Computed values

Within TPSS, B11 TiAg [P4/nmm] (-1.5% [100] uniaxial strain) is found to have a N(E) within ~0.2 eV of E_F of 0.507 states/eV per atom, a mean carrier speed at the Fermi energy of 3.650 10⁵ m/s, an E(ε) − E(0) of 2.133 meV atom⁻¹ and a uniaxial stress σ (positive in tension) of -2.562 GPa.
Within revPBE, BaPdZnAs2 [C2/m] (+2.4% biaxial strain in the (001) plane) is found to have a N(E) within ~0.2 eV of E_F of 0.477 states/eV per atom.
Ru2PtNi [P3m1] was studied in DFT-PBEsol, where its N(E) within ~0.2 eV of E_F equals 1.273 states/eV per atom and its mean carrier speed at the Fermi energy equals 3.192 10⁵ m/s.
CoBC [P-6m2] was studied in DFT-r2SCAN, where its N(E) within ~0.2 eV of E_F equals 0.440 states/eV per atom, its mean carrier speed at the Fermi energy equals 2.909 10⁵ m/s, its spin polarization around the Fermi energy equals -82.14 % and its largest local magnetic moment (spin contribution) equals 1.800 Bohr magnetons.
Within DFT-PBE, Cd2AsF [R3m] (under 2 GPa) (remark: doubtful) is found to have a N(E) within ~0.2 eV of E_F of 0.034 states/eV per atom.
Within DFT-PBE, Ba2GaSbO6 [P4/mmm] (remark: doubtful) is found to have a N(E) within ~0.2 eV of E_F of 0.021 states/eV per atom.
Within DFT-r2SCAN, iridium (under 12 GPa) is found to have a N(E) within ~0.2 eV of E_F of 0.839 states/eV per atom, a mean carrier speed at the Fermi energy of 8.515 10⁵ m/s and a temperature of fusion (T_fus) of 2922 K. Experiment gives Ir (Fm-3m) at ambient pressure a melting point of 2720 K (IPTS-68 scale).
In2Fe2CSe [P4mm] (+1.6% biaxial strain in the (001) plane) was studied in DFT (LDA), where its N(E) within ~0.2 eV of E_F equals 0.546 states/eV per atom.